First-principles data

Calculations on Bi substituting for Sn in Sn6SiO8 [F-43m] (8.33% Bi) with HSE (remark: doubtful: a hybrid seldom loses a moment, so this one has probably kept a false state from its start) yield a calculated widest gap near the Fermi level of 0.972 eV, a calculated gap between filled and empty levels of 0.000 eV, a net spin moment of the cell of 0.000 μB and a largest spin moment on one atom of 0.000 μB. Calculations on a Sn_Bi center (site 2 of 2) in BiBaO3 [P-1, No. 2] (1/6 substitution) with HISS+SOC yield a density of states within about 0.4 eV of the Fermi level of 0.052 states/eV per atom.